Calculated properties

We ran r²SCAN on La4Ti2N4Te3S (Amm2) and found that its mean atomic volume is 21 Å³ per atom.
When intermetallic AuCu₂Zn (#47) is calculated with PBEsol, the mean atomic volume is 13 Å³ per atom.
We ran r²SCAN on TaSiP (#129) and found that its mean atomic volume is 15 Å³ per atom.
We ran r2SCAN+SOC on intermetallic TiPd₂ (#139) and found that its mean atomic volume is 15 Å³ per atom.
When K₃LaF₆ (potassium lanthanum fluoride) (#12) is calculated with r²SCAN, the mean atomic volume is 20 Å³ per atom.
When LiCN4H2O (P-1) is calculated with HSE06+D3, the mean atomic volume is 10 Å³ per atom.
We ran r²SCAN on CdHg₄S₂Se₃ (#44) and found that its mean atomic volume is 28 Å³ per atom.
When PbGeSe₃ (#10) is calculated with rev-vdW-DF2, the mean atomic volume is 25 Å³ per atom.
When TaVIrCo2 (Cmmm) is calculated with PBEsol, the mean atomic volume is 13 Å³ per atom.
We ran r²SCAN on intermetallic Ta₂W (#164) and found that its mean atomic volume is 17 Å³ per atom.
When intermetallic Ti₅In₄Ga (#123) is calculated with r²SCAN, the mean atomic volume is 18 Å³ per atom.
We ran PET-OMat-S (machine-learned potential) on Pd4Fe7PtCo4Ni4 (I4mm) and found that its mean atomic volume is 12 Å³ per atom.
When intermetallic BaSrPt (#216) is calculated with PBEsol, the mean atomic volume is 34 Å³ per atom.
When W5Ta2Mo2 (Immm) is calculated with EAM (force field), the mean atomic volume is 16 Å³ per atom.
We ran WC on MgBeC (magnesium beryllium carbide) (#216) and found that its mean atomic volume is 10 Å³ per atom.
We ran r²SCAN on intermetallic Hf₅RuRh₄ (#123) and found that its mean atomic volume is 17 Å³ per atom.
We ran PET-OMat-S (machine-learned potential) on InGaAl₂B₂As₆ (#6) and found that its mean atomic volume is 21 Å³ per atom.
When ScAg2InO4 (P-3m1) is calculated with SevenNet-0 (machine-learned potential), the mean atomic volume is 15 Å³ per atom.
When intermetallic Sc₂PdAg (#123) is calculated with PET-MAD-S 1.6 (machine-learned potential), the mean atomic volume is 19 Å³ per atom.
When Cd₃ZnTe₄ (cadmium zinc telluride) (#121) is calculated with rMS-RPBEl, the mean atomic volume is 34 Å³ per atom.
When intermetallic TaCo₂Al₅ (#10) is calculated with EAM (force field), the mean atomic volume is 15 Å³ per atom.
We ran MACE-MPA-0 (machine-learned potential) on Al₃GaBi₄S₈ (aluminum gallium bismuth sulfide) (#2) and found that its mean atomic volume is 23 Å³ per atom.
We ran MACE-MPA-0 (machine-learned potential) on Mg2Zn4S5Se (P1) and found that its mean atomic volume is 22 Å³ per atom.
We ran HSE06 on Sc₄TlIn₃Se₈ (scandium thallium indium selenide) (#166) and found that its mean atomic volume is 26 Å³ per atom.